Calculated properties

1. NiTi (space group P21/m), (100) surface, 5.6 Å film: HSE calculated band gap 0.00 eV [lab value: bulk NiTi (martensite, P21/m): band gap 0 eV (metallic, no gap)]